Ni₃Si [Pm3̄m, No. 221], W at the Si position (WSi)
functional: PBEsol on r2SCAN geometries
remark: not checked against measurements
solution energy (against bulk W and bulk Si): 1.80 eV

Ni₂Al₃ [P3̄m1, No. 164], Mo at the Al position (MoAl), most stable of the symmetry-inequivalent sites
functional: optB86b-vdW on r2SCAN geometries
remark: not checked against measurements
solution energy (against bulk Mo and bulk Al): 2.38 eV

borosilicate glass with an atomic ratio B:Si = 4:15 (modeled as Si₃₀B₈O₇₂), one HF molecule, most stable location in one simulation box, center-to-nearest-atom distance in undisturbed glass: 2.53 Å, shortest contact: H···O 1.62 Å
functional: r2SCAN+rVV10
remark: not checked against measurements; the glass is a bond-switching model
solution energy (from the free gas, negative if bound): -0.65 eV
zero-point correction to the solution energy: 0.08 eV

NbSi₂ [P6₂22, No. 180], Ag at the Nb position (AgNb), chemical potentials bounded by the elemental phases or spontaneous vacancy formation, competing compounds not considered
functional: PBEsol on r2SCAN geometries
remark: not checked against measurements
solution energy (Nb-rich, Ag from bulk Ag): 3.64 eV
solution energy (Si-rich, Ag from bulk Ag): 1.66 eV

MoC [P6̄m2, No. 187], Ag at the C position (AgC), chemical potentials bounded by the elemental phases or spontaneous vacancy formation, competing compounds not considered
functional: PBEsol on r2SCAN geometries
remark: not checked against measurements
solution energy (Mo-rich, Ag from bulk Ag): 8.33 eV
solution energy (C-rich, Ag from bulk Ag): 8.78 eV

Nb₂N [P3̄1m, No. 162], In at the N position (InN), most stable of the symmetry-inequivalent sites
functional: PBEsol on r2SCAN geometries
remark: not checked against measurements
solution energy (against bulk In and N2): 9.71 eV

W₂C [P3̄1m, No. 162], Cd at the W position (CdW), chemical potentials bounded by the elemental phases or spontaneous vacancy formation, competing compounds not considered
functional: PBEsol on r2SCAN geometries
remark: not checked against measurements
solution energy (W-rich, Cd from bulk Cd): 2.69 eV
solution energy (C-rich, Cd from bulk Cd): 2.58 eV

a-SiO₂ (normal density, bond-switching model), one NO molecule, most stable location in one simulation box, center-to-nearest-atom distance in undisturbed glass: 3 Å, shortest contact: N···O 2.77 Å
functional: rev-vdW-DF2 on r2SCAN+rVV10 geometries
remark: not checked against measurements; the glass is a bond-switching model; the search can miss sites where the gas takes an electron or reacts
solution energy (from the free gas, negative if bound): -0.30 eV

Ti2AlC [P63/mmc], Pt on Al's site
functional: RPBE on r2SCAN geometries
remark: not checked against measurements
solution energy (against bulk Pt and bulk Al): -0.21 eV

TiC [Fm3̄m, No. 225], interstitial S (Sᵢ), ground-state site, S source: H₂S, by-product: H₂
functional: r2SCAN+rVV10 on rescaled r2SCAN geometries
remark: not checked against measurements; the lowest interstitial has a host atom off its site, which may take a high barrier to reach; in the undisturbed crystal it would dissolve less, bind to vacancies much more strongly and perhaps move faster
solution energy (without zero-point energy): 3.15 eV
solution energy (with zero-point energy from r2SCAN): 3.10 eV

interstitially incorporated Ir in amorphous Ga₂O₃, charge state q = +2, electron chemical potential at midgap, average over the cells' most stable sites
functional: r²SCAN
remark: not checked against measurements; a learned potential made the glass; charge or spin leaves the guest in some cells; the glass settled further in some cells
solution energy (against bulk Ir): 1.49 eV
solution energy (against a free Ir atom): -5.62 eV

an extra Pt atom in amorphous Ta4N, relaxed from the largest voids, mean over sites
functional: r²SCAN
remark: not checked against measurements; a learned potential made the glass
solution energy (against bulk Pt): -1.77 eV

HfB2 [P6/mmm], Zr on Hf's site
functional: PBEsol on r2SCAN geometries
remark: not checked against measurements; may not be converged with the cell's size
solution energy (against bulk Zr and bulk Hf): 0.00 eV

CoSi2 [Fm-3m], Sb on Si's site
functional: RPBE on r2SCAN geometries
remark: not checked against measurements
solution energy (against bulk Sb and bulk Si): 1.67 eV

WSi₂ [I4/mmm, No. 139], Bi at the W position (BiW)
functional: optB86b-vdW on r2SCAN geometries
remark: not checked against measurements; may not be converged with the cell's size
solution energy (against bulk Bi and bulk W): 7.43 eV

V2N (vanadium nitride) [P-31m], substitutional Ag impurity at the N site, lowest of the nonequivalent sites, elemental-reference or zero-vacancy-energy bounds for the rich limits, equilibrium with other compounds disregarded
functional: RPBE on r2SCAN geometries
remark: not checked against measurements
solution energy (V-rich, Ag from bulk Ag): 5.58 eV
solution energy (N-rich, Ag from bulk Ag): 8.12 eV

vitreous Hf₂Si₂O₅N₂, one H2 molecule, most stable location in one simulation box, center-to-nearest-atom distance in undisturbed glass: 2.58 Å, shortest contact: H···O 2.39 Å
functional: rev-vdW-DF2 on r2SCAN+rVV10 geometries
remark: not checked against measurements; a learned potential made the glass
solution energy (from the free gas, negative if bound): 0.03 eV

WC [P-6m2], Sn on C's site, rich limits set by the pure elements or spontaneous vacancies, ignoring other compounds
functional: optB86b-vdW on r2SCAN geometries
remark: not checked against measurements
solution energy (W-rich, Sn from bulk Sn): 9.14 eV
solution energy (C-rich, Sn from bulk Sn): 9.63 eV

ZrSi2 [Cmcm], Mn on Si's site, the lowest of the inequivalent sites, rich limits set by the pure elements or spontaneous vacancies, ignoring other compounds
functional: optB86b-vdW on r2SCAN geometries
remark: not checked against measurements
solution energy (Zr-rich, Mn from bulk Mn): 0.10 eV
solution energy (Si-rich, Mn from bulk Mn): 1.11 eV

Ta₂AlC [P6₃/mmc, No. 194], one F atom captured by the Al monovacancy, F coordination: 2 Al + 2 Ta, incl. E_f of the Al vacancy, μ_F from F₂(g), μ_Al from elemental Al
functional: r2SCAN+rVV10 on rescaled r2SCAN geometries
remark: not checked against measurements
solution energy (without zero-point energy): -0.66 eV
solution energy (with zero-point energy from r2SCAN): -0.64 eV

MoN [Pnma, No. 62], one F atom captured by the N monovacancy, F with 6 Mo and 2 N neighbors, incl. vacancy formation, μ_F from HF with H₂ released, μ_N from pure N
functional: PBEsol on rescaled r2SCAN geometries
remark: not checked against measurements; the defect's cell may have distorted, which slightly raises its energy
solution energy (without zero-point energy): 3.63 eV
solution energy (with zero-point energy from r2SCAN): 3.58 eV

interstitially incorporated Li in amorphous HfSiO₄, charge state q = +1, electron chemical potential at midgap, average over the cells' most stable sites
functional: r2SCAN+rVV10 on r2SCAN geometries
remark: not checked against measurements; a learned potential made the glass; the glass settled further in some cells
solution energy (against bulk Li): -2.85 eV
solution energy (against a free Li atom): -4.47 eV

IrO2 [P42/mnm], Mn on Ir's site
functional: PBEsol on r2SCAN geometries
remark: not checked against measurements
solution energy (against bulk Mn and bulk Ir): -2.41 eV

interstitially incorporated Ni in amorphous HfSiO₄, charge state q = +1, electron chemical potential at midgap, average over the cells' most stable sites
functional: HSE06 on r2SCAN geometries
remark: not checked against measurements; a learned potential made the glass
solution energy (against a free Ni atom): -3.28 eV

TaSi2 [P6222], interstitial Sb
functional: PBEsol on r2SCAN geometries
remark: not checked against measurements; it pushes an atom of Si off its site
solution energy (against bulk Sb): 5.69 eV

vitreous MgAl₂O₄, one Kr atom, most stable location in one simulation box, center-to-nearest-atom distance in undisturbed glass: 2.56 Å, shortest contact: Kr···O 2.85 Å
functional: r2SCAN on r2SCAN+rVV10 geometries
remark: not checked against measurements; a learned potential made the glass
solution energy (from the free gas, negative if bound): 1.35 eV

TiSi [Pnma, No. 62], In at the Si position (InSi), chemical potentials bounded by the elemental phases or spontaneous vacancy formation, competing compounds not considered
functional: PBEsol on r2SCAN geometries
remark: not checked against measurements
solution energy (Ti-rich, In from bulk In): 0.67 eV
solution energy (Si-rich, In from bulk In): 2.38 eV

interstitially incorporated Ni in amorphous Zn₂SiO₄, charge state q = +3, electron chemical potential at midgap, average over the cells' most stable sites
functional: r²SCAN
remark: not checked against measurements; a learned potential made the glass
solution energy (against bulk Ni): 1.35 eV
solution energy (against a free Ni atom): -3.24 eV

HfN [Fm3̄m, No. 225], Cr at the Hf position (CrHf)
functional: optB86b-vdW on r2SCAN geometries
remark: not checked against measurements
solution energy (against bulk Cr and bulk Hf): 3.13 eV

NiSi [Pnma], O trapped at a vacancy of Ni, O next to 3 Si, including the vacancy's formation, O taken from H2O with release of H2, removed Ni referred to the pure element
functional: r²SCAN
remark: not checked against measurements
solution energy (without zero-point energy): 2.41 eV
solution energy (with zero-point energy): 2.19 eV

interstitial metal atom, Pb, in a-SiN:H with hydrogen concentration of 20 at.%, charge state q = +1, electron chemical potential at midgap, average over the cells' most stable sites
functional: r2SCAN+rVV10 on r2SCAN geometries
remark: not checked against measurements; the glass is a bond-switching model; the guest binds to a flaw of the glass in some cells
solution energy (against bulk Pb): 1.86 eV
solution energy (against a free Pb atom): -1.24 eV

Os [P6₃/mmc, No. 194], interstitial F (Fᵢ), most favorable site, F 4-fold coordinated to Os, μ_F referenced to HF consumed and H₂ formed
functional: r²SCAN
remark: not checked against measurements
solution energy (without zero-point energy): 7.75 eV
solution energy (with zero-point energy): 7.74 eV